formula, symmetry, functional, electronic permittivity in HSE06, measured
zinc-blende InP, #216, "HSE06, on the structure from r2SCANh", 9.10, electronic permittivity = 9.6 (300 K)